Calculated properties

Within DFT-r2SCAN, Y6ZrO12 [R-3] is found to have a heat of formation of -3.58 eV per atom.
Within DFT-r2SCAN, Ba₂NdBiO₆ [C2/m, monoclinic] is found to have a heat of formation of -2.59 eV per atom.
PbTm₂S₄ [Pnma, orthorhombic] was studied in r2SCAN+rVV10, where its heat of formation equals -1.93 eV per atom.
Within DFT-r2SCAN, HfTi₂N₂ [Immm, orthorhombic] is found to have a heat of formation of -1.67 eV per atom.